Simulation summary

[GGA-PBE] PbS2O7 (space group C2/c, #15): formation enthalpy = -1.30 eV/atom
[r²SCAN] AgPbF6 (space group P-1, #2): largest atomic magnetic moment = 0.59 Bohr magnetons, saturation magnetization = 0.00 T, energy gain of the FM state over the most stable alternative spin configuration = -3 meV per magnetic atom
[r2SCAN+rVV10] TiVO3 (space group R-3, #148): formation enthalpy = -3.04 eV/atom
[r²SCAN] PdSn2 (space group Cmce, #64): crystal density = 8.71 g/cc, E_hull (compound itself excluded from the hull) = 7 meV atom⁻¹, energy of cohesion = 3.87 eV/atom, total density of states (TDOS) at E_F = 0.34 per eV per atom
[r2SCAN+U] Cs2MnO3 (space group C2, #5): volume = 22.3 Å^3/atom
[GGA-PBE] LiYSn (space group P63mc): formation enthalpy = -0.68 eV/atom
[GGA-PBE] witherite (BaCO3) (space group Pnma, #62): crystal density = 4.02 g/cc, E_hull (compound itself excluded from the hull) = 14 meV atom⁻¹, energy of cohesion = 6.10 eV/atom; vs experiment: density = 4.31 g/cm³ (witherite, specific gravity of natural mineral)
[r2SCAN+U] CoMnO3(OH) (space group P2_1, #4): volume = 7.9 Å^3/atom
[PBEsol+U+V (U and V by linear response)] LiCo2CrO4 (space group C2/m, #12), element: Cr: largest magnetic moment on any atom calculated with PBEsol+U+V = 2.59 Bohr magnetons
[r²SCAN] Y3Fe4Ni2Ge3Si3 (space group Imm2, #44): magnetic moment = 0.00 μB per atom
[HSE] TlIO4 (space group I4_1/a, #88): volume = 19.6 Å^3/atom
[HSE] Ra2ThO4 (space group P2_1/c, #14): magnetic moment = 0.00 μB per atom
[r²SCAN] ZrOsB (space group Pnma, #62), nonmagnetic calculation: crystal density = 11.82 g/cc, energy of cohesion = 7.21 eV/atom, total density of states (TDOS) at E_F = 0.734 per eV per atom
[r²SCAN] Cs2ZnSnTe4 (space group I-42m, #121): magnetic moment = 0.00 μB per atom
[r²SCAN] BaMg2F6 (space group P6_3/mcm, #193): volume = 14.9 Å^3/atom
[r2SCAN+rVV10] Sr2HfGeO6 (space group P4/mbm, #127): formation enthalpy = -3.12 eV/atom